Calculated properties

We ran DFT-LDA on BaSrB$_2$F$_{10}$ [No. 44] (remark: doubtful: it includes the strain energy of another functional's geometry) and found that its mixing energy relative to BaBF$_5$ and SrBF$_5$ in the Amm2 structure is 2.052 meV per atom.